DFT results

Ru at the Σ13 (431)[-111] symmetric tilt grain boundary in fcc Cu, substituting for Cu, 1.02 solute atoms per nm² by r²SCAN (remark: the functionals differ on the solute's moment) -> Ru impurity moment 0.68 Bohr magnetons